DFT results

r2SCAN predicts that a (111) slab of Cr3VSi8 [P4/mmm] has a γ_surf of 2.30 J/m².
r2SCAN+rVV10 predicts that the (001) surface of Sb2B9N9HBr3 [C2] has a γ_surf of 0.13 J/m².
r2SCAN predicts that a (201) slab of Fe2NbC2 [P-3m1] has a γ_surf of 1.91 J/m².
r2SCAN gives a (010) slab of K6RbCs2P3 [Pmmn] a γ_surf of 0.31 J/m².